Simulation summary

According to r²SCAN, cubic hafnium molybdate(100) surface [P213, No. 198] has an ionization potential (IP) of 8.36 eV.